Calculated properties

We ran HSE06//r²SCAN+rVV10 on initially adsorbate-free anatase TiO₂(101) with 3.4 × 10¹⁴ O atoms/cm² replaced, 2 Br for each O (1.16 nm² cell) and found that its vacuum level shift relative to the unmodified surface, referenced to the electrostatic potential deep in the slab is 1.19 eV.
When a rearranged form of bare monoclinic HfO2(001), after replacing 5.7 O per nm² by S (1.05 nm² cell) is calculated with rev-vdW-DF2//r²SCAN+rVV10 (remark: a rebuilt layer, which a real surface needn't reach), the vacuum level shift relative to the unmodified surface, referenced to the electrostatic potential deep in the slab is 0.76 eV.
When Si(110):H, one H on each top Si atom, after substituting Br for 0.8 H per nm² (1.25 nm² cell) is calculated with r²SCAN+rVV10 (remark: this method missed its lab check on level shifts), the vacuum level shift relative to the unmodified surface, referenced to the electrostatic potential deep in the slab is 0.17 eV.
We ran RPBE//r²SCAN+rVV10 on HF-adsorbed fluorinated w-ZnO(101̄0) (rearranged, with surface F, 1.5 HF/nm²) (1.34 nm² cell) (remark: a rebuilt layer, which a real surface needn't reach) and found that its vacuum level shift relative to the unmodified surface, referenced to the electrostatic potential deep in the slab is -0.26 eV.